{"compound": "Li2CN2", "space_group": "I4/mmm", "system": "temp. 300 K", "method": "DFT (r2SCAN)", "lattice thermal conductivity within one 100 nm grain (a) [W/(m K)]": 17, "lattice thermal conductivity within one 100 nm grain (b) [W/(m K)]": 17, "lattice thermal conductivity within one 100 nm grain (c) [W/(m K)]": 11}
{"compound": "RbSnIO6", "space_group": "P6322", "system": "holes", "method": "HSE06+SOC", "remark": "The holes are so heavy that they may hop rather than move in bands, which the calculation assumes", "highest power factor over relaxation time (300 K) [×10¹⁰ W/(m K² s)]": 6.0, "highest power factor over relaxation time (600 K) [×10¹⁰ W/(m K² s)]": 5.5, "highest power factor over relaxation time (900 K) [×10¹⁰ W/(m K² s)]": 4.6}
{"compound": "Li3La2NpSe6", "space_group": "C2/m", "method": "r2SCAN+rVV10", "calculated band gap with spin-orbit coupling [eV]": 0.95}
{"compound": "Si2(CN2)N2", "space_group": "Aea2", "system": "W in an interstitial position", "method": "r2SCAN with HSE06 band edges", "remark": "further charges may be stable", "transition level above valence band (+3/+2) [eV]": 0.42}
{"compound": "Sc2Co3Ru", "space_group": "P63/mmc", "method": "r2SCAN+SOC", "magnetic anisotropy constant [MJ/m³]": -0.28, "magnetic anisotropy energy [meV per magnetic atom]": -0.051}
{"compound": "CuAgAuZn2", "space_group": "Cmcm", "system": "recoil-free γ-ray resonance absorption by gold-197", "method": "DFT (r2SCAN)", "quadrupole splitting (Au) [mm/s]": -0.58, "field gradient Vzz (Au) [×10²¹ V/m²]": -4.96, "field gradient's asymmetry (Au)": 0.79}
{"compound": "delafossite CuFeO2", "space_group": "R-3m", "method": "hybrid DFT (HSE06)", "calculated band gap [eV]": 1.85, "experiment": "band gap 1.5 eV (delafossite)"}
{"compound": "KPbCo2Cl8", "space_group": "R-3", "method": "DFT (r2SCAN)", "Curie temperature [K]": 48, "mean field temperature [K]": 61, "Curie Weiss temperature [K]": 61, "magnon bandwidth [meV]": 15, "spin wave stiffness [meV Å²]": 56, "exchange stiffness [pJ/m]": 0.50}
{"compound": "BaMg2AuGa", "space_group": "I4mm", "system": "197Au Mössbauer spectrum", "method": "DFT (r2SCAN)", "quadrupole splitting (Au) [mm/s]": -1.57, "field gradient Vzz (Au) [×10²¹ V/m²]": -14.8, "field gradient's asymmetry (Au)": 0.00}
{"compound": "Ca2AlOsO6", "space_group": "P21/c", "method": "DFT (r2SCAN)", "field gradient's asymmetry (Al)": 0.10}
{"compound": "melt-quenched amorphous Sb23Se77 (at.%)", "method": "hybrid DFT (HSE06)", "remark": "a learned potential made the glass; the network and its density may be an artifact of the potential", "calculated gap without tail states [eV]": 1.946}
{"compound": "Y5Rh2Pt2", "space_group": "Cmce", "method": "DFT (r2SCAN)", "field gradient Vzz (Pt) [×10²¹ V/m²]": -6.79, "field gradient's asymmetry (Pt)": 0.98}
{"compound": "Sr2CaO3", "space_group": "P-3m1", "system": "Fe-on-Ca substitution", "method": "r2SCAN with HSE06 band edges", "classical barrier to nonradiative capture (hole capture at charge 0) [eV]": 0.52}
{"compound": "Sc2MgPt2", "space_group": "Immm", "method": "DFT (r2SCAN)", "field gradient Vzz (Pt) [×10²¹ V/m²]": 25.4, "field gradient's asymmetry (Pt)": 0.69}
{"compound": "MgMn2B6", "space_group": "Immm", "method": "r2SCAN+SOC", "orbital moments (spins along b, Mn) [μB]": 0.010, "orbital moments (spins along c, Mn) [μB]": -0.004}
{"compound": "CaNi2(O2)(PO4)2", "space_group": "Fddd", "method": "r2SCAN+U", "states at the Fermi level [per eV per atom]": 0.25}
{"compound": "CsRbAu2Se2", "space_group": "Amm2", "method": "r2SCAN+rVV10", "field gradient Vzz (Au) [×10²¹ V/m²]": -49.2, "field gradient's asymmetry (Au)": 0.12, "quadrupole coupling size (Au) [MHz]": 651, "highest NQR line (Au) [MHz]": 326}
{"compound": "ZrTi2Te4", "space_group": "C2/m", "method": "r2SCAN+SOC", "orbital moments (spins along [0.08 0 1], Zr) [μB]": -0.008, "orbital moments (spins along [0.08 0 1], Ti) [μB]": -0.010}
{"compound": "Co5Ir", "space_group": "Cmmm", "method": "r2SCAN+SOC", "magnetic anisotropy constant [MJ/m³]": 4.59, "magnetic anisotropy energy [meV per magnetic atom]": 0.40, "magnetic anisotropy field [T]": 6.6, "magnetic hardness parameter": 1.36, "bound on the energy product [kJ/m³]": 616}
{"compound": "Mg2SiO4", "space_group": "Fd-3m", "system": "interstitial Mg, in the growth that favours it most", "method": "r2SCAN with HSE06 band edges", "remark": "further charges may be stable", "formation energy with Fermi level at valence band top (charge +2) [eV]": -3.27, "formation energy with Fermi level at valence band top (charge +1) [eV]": 1.75}
{"compound": "MgSiAsP", "space_group": "Cc", "system": "Gd-on-Mg substitution, at the defect's most favorable μ limit", "method": "r2SCAN with HSE06 band edges", "formation energy with Fermi level in mid gap [eV]": 1.78}
{"compound": "YTaCo2", "space_group": "P4/mmm", "method": "r2SCAN+SOC", "orbital moments (spins along c, Y) [μB]": 0.000, "orbital moments (spins along a, Y) [μB]": -0.013}
{"compound": "MgB9N", "space_group": "R-3m", "system": "O on N's site, in the growth that favours it most", "method": "r2SCAN with HSE06 band edges", "remark": "further charges may be stable", "formation energy with Fermi level at valence band top (charge +1) [eV]": -0.70, "formation energy with Fermi level at valence band top (charge 0) [eV]": 1.64}
{"compound": "TiTaPt2", "space_group": "P4/mmm", "method": "DFT (r2SCAN)", "quadrupole coupling size (Ta) [MHz]": 86.5, "highest NQR line (Ta) [MHz]": 18.5, "field gradient Vzz (Pt) [×10²¹ V/m²]": -12.2, "field gradient's asymmetry (Pt)": 0.13}
{"compound": "Mg8Ni2Pt", "space_group": "C2/m", "method": "DFT (r2SCAN)", "field gradient Vzz (Pt) [×10²¹ V/m²]": -6.24, "field gradient's asymmetry (Pt)": 0.20}
{"compound": "Ag2Al2Te3S", "space_group": "C2", "method": "r2SCAN+rVV10", "rms displacement at 298 K (Ag, a) [Å]": 0.175, "rms displacement at 298 K (Ag, b) [Å]": 0.163, "rms displacement at 298 K (Ag, c) [Å]": 0.180, "rms displacement at 298 K (Al, a) [Å]": 0.110, "rms displacement at 298 K (Al, b) [Å]": 0.117, "rms displacement at 298 K (Al, c) [Å]": 0.115}
{"compound": "CoPt(100) on a ZnSb(100) substrate", "method": "r2SCAN+rVV10 with HSE06 band edges", "remark": "this method failed a lab check: a barrier's change between two metals on one substrate", "electron barrier [eV]": 0.51, "hole barrier [eV]": 0.07}
{"compound": "Hf2ON2", "space_group": "P1", "system": "Nb-on-Hf substitution, 1a position with (x, y, z) = (0.0, 0.51, 0.5)", "method": "r2SCAN with HSE06 band edges", "remark": "further charges may be stable", "emission width at 300 K (hole capture at charge 0) [eV]": 0.48}
{"compound": "Cs8Br4Cl3", "space_group": "C2/m", "method": "r2SCAN+rVV10", "energy above hull [meV/atom]": 56, "cohesive energy [eV/atom]": 3.05, "density [g/cm³]": 3.44}
{"compound": "MoSi2-type Ti2Pd", "space_group": "I4/mmm", "method": "DFT (r2SCAN)", "thermal expansion at 300 K (a) [ppm/K]": 5.8, "thermal expansion at 300 K (b) [ppm/K]": 5.8, "thermal expansion at 300 K (c) [ppm/K]": 18.6}
{"compound": "RbVP2S7", "space_group": "C2", "method": "r2SCAN+rVV10", "rms displacement at 298 K (Rb, a) [Å]": 0.172, "rms displacement at 298 K (Rb, b) [Å]": 0.261, "rms displacement at 298 K (Rb, c) [Å]": 0.157, "rms displacement at 298 K (V, a) [Å]": 0.105, "rms displacement at 298 K (V, b) [Å]": 0.109, "rms displacement at 298 K (V, c) [Å]": 0.130}
{"compound": "Y2Co3NiAs4", "space_group": "P-4m2", "method": "r2SCAN+SOC", "magnetic anisotropy constant [MJ/m³]": -0.016, "magnetic anisotropy energy [meV per magnetic atom]": -0.016}